Simulation summary

ZrCoGa in P-62m, (10-10) surface, 19.8 Å film by vdW-DF-cx => DOS near E_F (about ±0.2 eV) 0.762 states/eV per atom
SnPt4 in I4/m by vdW-DF2 (remark: doubtful: it includes the strain energy of another functional's geometry) => ΔE_f 0.09 eV atom⁻¹
rhombohedral perovskite CuLaO3, S_O defect, 1 out of 24 by r2SCAN meta-GGA => DOS near E_F (about ±0.4 eV) 0.249 states/eV per atom
Ir2CaGe2 in I4/mmm, Ar_i^{0} defect, supercell size: 25 atoms, reference: pure elements by DFT (PBEsol) => E_f 6.65 eV